Simulation summary

| compound | space group | case | functional | calculated band gap [eV] |
|---|---|---|---|---|
| NiSrSiN | P4/nmm, tetragonal | - | PBEsol | 0.00 |
| Al₂CuTi₃(001) slab | P2/m, monoclinic | 20.5 Å thick | HSE06 | 0.00 |
| Pb2CdSe3 | Immm | - | HSE06 | 0.75 |
| Al₃Ru₂Mg(110) slab | P4/mmm, tetragonal | 8.7 Å thick | SG4 | 0.00 |